Li$_{3}$AuNb$_{8}$O$_{22}$ (space group #1); r2SCANh; calculated direct band gap 2.72 eV; bandgap calculated with spin–orbit coupling (SOC) 2.54 eV; calculated density 5.27 g/cm3; decomposition energy (negative if stable) 77 meV per atom